Simulation summary

According to the study of doping limits (r²SCAN, against HSE06's band edges), AgAlS6Te2Zn6 (space group Cm) has an upper limit of the Fermi level under n-type doping, measured down from the CBM of 1.08 eV, a p-type Fermi level limit above Ev of 0.74 eV and a min(n-type doping limit below CBM, p-type doping limit above VBM) of 0.74 eV.
At the the study of doping limits (r²SCAN, against HSE06's band edges) level, Cu2MgSe4Sn (space group I-4) shows an upper limit of the Fermi level under n-type doping, measured down from the CBM of 0.26 eV and a p-type Fermi level limit above Ev of 0.24 eV.
According to the study of doping limits (r²SCAN, against HSE06's band edges), Cd2OSe (space group I-42d) has an upper limit of the Fermi level under n-type doping, measured down from the CBM of -1.77 eV, a p-type Fermi level limit above Ev of 0.23 eV and a min(n-type doping limit below CBM, p-type doping limit above VBM) of -1.77 eV.
At the the study of doping limits (r²SCAN, against HSE06's band edges) level, Cd5S4Se (space group R3m) shows an upper limit of the Fermi level under n-type doping, measured down from the CBM of -0.85 eV and a p-type Fermi level limit above Ev of -0.20 eV.
At the the study of doping limits (r²SCAN, against HSE06's band edges) level, BaO3Zr (space group P6_3/mmc) shows an upper limit of the Fermi level under n-type doping, measured down from the CBM of 0.02 eV.
According to the study of doping limits (r²SCAN, against HSE06's band edges), AsCu3S4 (space group Pmn2_1) has an upper limit of the Fermi level under n-type doping, measured down from the CBM of 0.34 eV and a p-type Fermi level limit above Ev of -1.13 eV.
According to the study of doping limits (r²SCAN+rVV10, against HSE06's band edges), K4SnSe4 (space group P-43n) has an upper limit of the Fermi level under n-type doping, measured down from the CBM of -0.05 eV.
At the the study of doping limits (r²SCAN+rVV10, against HSE06's band edges) level, CrVO4-type O4PTl shows an upper limit of the Fermi level under n-type doping, measured down from the CBM of -0.75 eV.